Simulation summary

NaSbSe2 (R-3m) / r2SCAN / volume: 25.8 Å³ per atom
Hf3Si2 (P4/mbm) / revTPSS / formation energy: -0.92 eV per atom
Al2GeTe (I-42d, #122), (110) face / r2SCAN+rVV10 / surface energy: 0.79 J/m²
beta-ZrNI / r2SCAN+rVV10 / formation energy: -1.65 eV per atom